{"compound": "ScPt₂Sn", "space_group": "Cmcm, no. 63", "method": "HSE06", "formation enthalpy [eV atom⁻¹]": -1.10}
{"compound": "YScCu₂O₂Se₂", "space_group": "P4mm, no. 99", "method": "LAK", "remark": "doubtful: it includes the strain energy of another functional's geometry", "formation enthalpy [eV atom⁻¹]": -2.07}
{"compound": "RbHSe", "space_group": "P21/m", "method": "r2SCAN", "formation enthalpy [eV atom⁻¹]": -0.83}
{"compound": "FeCo₈", "space_group": "I4/mmm, no. 139", "method": "HSE06", "remark": "doubtful: it includes the strain energy of another functional's geometry", "formation enthalpy [eV atom⁻¹]": -0.12}
{"compound": "2H-MoSSe", "method": "SCAN", "remark": "doubtful: it includes the strain energy of another functional's geometry", "formation enthalpy [eV atom⁻¹]": -0.55}
{"compound": "K₂PdF₃Br", "space_group": "Amm2, no. 38", "method": "SevenNet-l3i5 (machine-learned potential)", "formation enthalpy [eV atom⁻¹]": -1.96}
{"compound": "Pb₂Si₂CGe₃", "space_group": "Cmm2, no. 35", "method": "PET-MAD-S 1.6 (machine-learned potential)", "formation enthalpy [eV atom⁻¹]": 0.44}
{"compound": "MoIn₂SbO₈", "space_group": "Cmmm, no. 65", "method": "r2SCAN", "formation enthalpy [eV atom⁻¹]": -1.89}
{"compound": "TiTa3Si2C6", "space_group": "P3m1", "method": "r2SCAN", "formation enthalpy [eV atom⁻¹]": -0.14}
{"compound": "WSn3Se8", "space_group": "P3m1", "method": "rev-vdW-DF2", "formation enthalpy [eV atom⁻¹]": -0.25}
{"compound": "Nb4B2SnSe", "space_group": "P-6m2", "method": "PBEsol", "formation enthalpy [eV atom⁻¹]": -0.66}
{"compound": "Cd₆S₅Se", "space_group": "P31m, no. 157", "method": "r2SCAN", "formation enthalpy [eV atom⁻¹]": -0.79}
{"compound": "CdZr2Mo", "space_group": "P4/mmm", "method": "PBEsol", "formation enthalpy [eV atom⁻¹]": -0.14}
{"compound": "AgHg₂InSe₂S₂", "space_group": "Pc, no. 7", "method": "PBEsol", "formation enthalpy [eV atom⁻¹]": -0.29}
{"compound": "Ru₃GaGe₂", "space_group": "P6₃/mmc, no. 194", "method": "r2SCAN", "formation enthalpy [eV atom⁻¹]": 0.02}
{"compound": "WIr₅Al₄", "space_group": "P4/mmm, no. 123", "method": "r2SCAN", "formation enthalpy [eV atom⁻¹]": -0.87}